Computed values

the gas-phase reaction PH2F → PH + HF by ωB97M(2)//PBE0-D3(BJ) (remark: not checked against measurements) → ΔH(298 K) of reaction 222.1 kJ/mol
gaseous Zr(NMe2), name: (dimethylamido)zirconium by ωB97M-V without VV10//ωB97X-D3(BJ) (remark: a ground state's spin is unsure) → permanent dipole moment 1.54 D
CoSi2 (153) surface, fluorite structure, unreconstructed, terrace ending in a whole Si-Co-Si layer, vicinal to (111), third lowest-energy edge termination in PBEsol at midway chemical potentials, whose least coordinated atom is Co with 4 neighbours, with 1 fewer Si atom per period than the crystal and its terraces would have by LDA on rescaled PBEsol geometries (remark: not checked against measurements) → γ_surf (chemical potentials midway between the pure elements' limits) 2.53 J/m^2
amorphous In-Ga-Zn oxide (In:Ga:Zn = 2:1:3), O atom (bonded to 2 In and 1 Zn; 3.01 Å from the defect) at an O vacancy holding one H (charge -1; as H on metal; the missing O was bonded to 2 In and 1 Zn; nearest metals Zn at 1.8 Å, In at 2.1 Å, In at 2.3 Å, In at 3.3 Å and In at 3.4 Å) by LAK on r2SCAN geometries (remark: such values missed their lab check; a learned potential made the glass; metals trap two of the electrons, and in HSE06 such forms are almost never as stable as charge +1; includes a lasting rearrangement of the glass) → ¹⁷O NMR quadrupolar coupling parameter C_Q 4.40 MHz